Simulation summary

amorphous SiO2 with 4.1 OH per nm², reaction O-H* + WF6 → O-WF5* + HF at a full inhibitor layer of bis(dimethylamino)dimethylsilane (bound by SiMe2(NMe2)2 + H* → SiC4H12N* + C2H7N; 2.1 per nm²), less one molecule per cell,, 1.45 nm² cell by r²SCAN+rVV10 (remark: not checked against measurements; one patch of a glass that a learned potential made; the reference layer relaxed to a lower form; the slab has a lower form) => transition-state energy (relative to the separated reactants) 0.41 eV, activation barrier (from the adsorbed state) 0.86 eV, shift of the transition-state energy by the inhibitor (inhibited less uninhibited surface, each at its best site) 0.45 eV, reaction energy (from the separated reactants to the adsorbed products) 0.15 eV, reaction energy (from the separated reactants to the separated products) 0.41 eV